Calculated properties

Cs₃Ca₂SnCl₉ (P-3m1, #164)
functional: r2SCAN+rVV10
average Bader volume per Cs atom: 40.4 Å^3
average Bader volume per Ca atom: 12.6 Å^3
average Bader volume per Sn atom: 20.7 Å^3
average Bader volume per Cl atom: 34.6 Å^3

K₂MgPuO₆ (Fm-3m, #225)
functional: r2SCAN
average Bader volume per K atom: 16.7 Å^3
average Bader volume per Mg atom: 4.9 Å^3
average Bader volume per Pu atom: 12.2 Å^3
average Bader volume per O atom: 14.2 Å^3

Sr3Lu4O9 (R32)
functional: r2SCAN
average Bader volume per Sr atom: 18.0 Å^3
average Bader volume per Lu atom: 12.2 Å^3
average Bader volume per O atom: 15.8 Å^3

CsNaNpI6 (P-31c)
functional: r2SCAN+U
average Bader volume per Cs atom: 41.9 Å^3
average Bader volume per Na atom: 10.3 Å^3
average Bader volume per Np atom: 21.4 Å^3
average Bader volume per I atom: 56.4 Å^3

Lu₅Ge₃O (P6₃/mcm, #193)
functional: r2SCAN
average Bader volume per Lu atom: 15.1 Å^3
average Bader volume per Ge atom: 29.3 Å^3
average Bader volume per O atom: 12.8 Å^3

LaRh2GaSi (P4/nmm)
functional: r2SCAN
average Bader volume per La atom: 20.2 Å^3
average Bader volume per Rh atom: 20.5 Å^3
average Bader volume per Ga atom: 15.3 Å^3
average Bader volume per Si atom: 13.8 Å^3

Tl₂YNpSe₄ (P2/m, #10)
functional: r2SCAN+rVV10
average Bader volume per Tl atom: 30.9 Å^3
average Bader volume per Y atom: 15.5 Å^3
average Bader volume per Np atom: 22.1 Å^3
average Bader volume per Se atom: 33.8 Å^3

ScHf₃Pt₄ (Pm, #6)
functional: r2SCAN
average Bader volume per Sc atom: 10.4 Å^3
average Bader volume per Hf atom: 13.4 Å^3
average Bader volume per Pt atom: 24.6 Å^3